Calculated properties

AlGe8 (#12) by r²SCAN => ΔEf 0.03 eV atom⁻¹
ErPt5Al2 (#139) by r²SCAN => ρ 15.93 g/cm³, decomposition energy ΔEd (compound minus competing phases) -47 meV atom⁻¹, electronic density of states at the Fermi level N(EF) 0.18 per eV per atom
Mo3S3I (#148) by r²SCAN (remark: the magnetic order is undecided) => largest atom-resolved magnetic moment 0.13 μ_B, μ0M 0.06 T, magnitude of the spin polarisation of the Fermi-level density of states 28 %, lowest energy among non-FM spin configurations, referenced to FM 0.0 meV per magnetic atom
CaRh3Ga2(10-11) (#191) by r²SCAN => E_surf 1.68 J/m^2
AgCu2TaTe4 (#111), H interstitial (H_i) by r2SCAN, against HSE06's band edges => EC − ED 1.21 eV, acceptor ionisation energy (EA − EV) 0.81 eV, distance of the deepest charge transition level from the closer band edge 0.81 eV, E_f(H_i⁺, EF = E_VBM) 1.44 eV
MoHg7P13 (P-3) by r2SCAN+rVV10 => ρ 6.91 g/cm³, decomposition energy ΔEd (compound minus competing phases) 203 meV atom⁻¹, cohesive energy 2.62 eV atom⁻¹
Li6MgO4 (#227) by HSE06 => calculated band gap Eg 5.54 eV
La5Se2S5(001) (#12) by r²SCAN => NH3 adsorption energy ΔE_ads in the molecular state from r2SCAN -0.99 eV
Lu3V7SbSiO24 (#1) by HSE06 => calculated minimum vertical gap between the valence and conduction bands 2.53 eV, ρ 5.73 g/cm³, decomposition energy ΔEd (compound minus competing phases) 132 meV atom⁻¹
Na2PtAs2 (#63) by HSE06 => calculated band gap Eg 0.00 eV
MgZr4Al3C5Bi2 (#187) by r²SCAN => average volume per atom 16.4 Å³ per atom
GdBeGe(0001) (#194) by r²SCAN => E_surf 1.67 J/m^2
RbCu2PaS4 (#12) by r²SCAN => total magnetic moment per atom 0.00 μB per atom
LaLu2O3N (#62) by r²SCAN => average volume per atom 14.1 Å³ per atom
CsCuTe (#198) by HSE06 => calculated minimum vertical gap between the valence and conduction bands 2.44 eV
Sr7Ge2Te3 (C2/m), (20-1) surface by r2SCAN+rVV10 (remark: perhaps lowered by a distortion) => E_surf 0.59 J/m^2